First-principles data

TiC electrode on a dielectric bilayer of 1.8 nm HfO$_2$ and 0.74 nm SiO$_2$ with 1 scandium, 1 nitrogen and 4 platinum atoms in the capping, oxygen and contact planes respectively | Our DFT code (LDA) | threshold voltage 1.18 V | areal carrier density in the channel 7.44e-09 10¹²/cm² | effective metal work function 5.38 eV | interfacial separation energy 3.06 J/m2
TiN electrode on a dielectric bilayer of 2.1 nm HfO$_2$ and 0.5 nm SiO$_2$ with 1 yttrium, 3 nitrogen and 4 hafnium atoms in the capping, oxygen and contact planes respectively | VASP (PBE) | threshold voltage -0.0778 V | log10 of the gate leakage current density -2.40 A/cm² | areal carrier density in the channel 14.2 10¹²/cm² | effective metal work function 4.12 eV